formula & space group & case & method & remark & net magnetization [μB per atom] \\
\hline
LiNbFeSn intermetallic & F-43m, no. 216 & (110) surface, film thickness 4.3 Å & r²SCAN & doubtful & 0.54 \\
MnNi2 & - & (001) film, about 11 Å thick ({100} on the underlying cubic axes) & BEEF-vdW & - & 1.51 \\
uranium rhodium germanide URh2Ge2 & P4/nmm, no. 129 & (100) surface, film thickness 4.1 Å & r²SCAN & not the ground state & 0.43 \\
FePd2Au intermetallic & P4/mmm, no. 123 & (110) surface, film thickness 7.8 Å & HSE & doubtful: the run may have ended in a false, metastable or unconverged electronic or spin state & 1.01 \\